First-principles data

Crystal & Symmetry & Functional & Remark & Result \\
\hline
Ga$_2$InN$_3$ & No. 156 & r2SCAN & - & volume per atom 13 Å^3/atom \\
ordered InTe$_{0.5}$Se$_{0.5}$ & No. 187 & rVV10 & without LO-TO splitting & ω$_{max}$(Γ) 199 cm^-1 \\